Compound	Symmetry	Case	Method	Remark	Result
BaH₄Mg (110) surface	Cmcm, #63	film 3.9 angstroms in thickness	PBEsol	-	calculated lowest direct band-gap energy E_dir 2.762 eV
RuOsTe2Se2	C2	-	r2SCAN	-	D_calc 9.257 g/cm3; mean nearest-neighbour (NN) spacing 2.542 Å; a 10.32 Å; unit-cell parameter b 7.865 Å; cell parameter along the c axis 7.873 Å; conventional-cell β 127.7 deg
ordered Sc₃AsSe₁.₅S₀.₅	C2, #5	-	r2SCAN	-	mean separation ⟨d⟩ between selenium and its 6 closest neighbors 2.762 Å; mean separation ⟨d⟩ between sulfur and its 6 closest neighbors 2.639 Å
LaNRh₂Si₂	I4/mmm, #139	P at the N position, sublattice concentration 1/5	HSE06	-	DOS within ~0.4 eV of EF 0.277 states/eV per atom
Nb₂O₃ (100) surface	C2/c, #15	film 8.2 angstroms in thickness	HSE06	doubtful: it includes the strain energy of another functional's geometry	γ_surf 1.21 J/m²
GaGe₃Ta₄V₄	P2/m, #10	-	r²SCAN+SOC	-	DOS within ~0.4 eV of EF 0.650 states/eV per atom; mixing energy relative to TaVGa and TaVGe in the Imma structure -10.1 meV per atom
Co₅Mn₃Ni₂ (110) surface	P4/mmm, #123	film 6.9 angstroms in thickness	HSE06	not the ground state; doubtful	electron work function 4.15 eV
CaF₄Mg	-	slab model of the (001) surface, thickness ≈ 8 Å, indices referred to the ordered cell, Cl substituted for the outermost F	HSEsol	-	calculated energy band gap 6.50 eV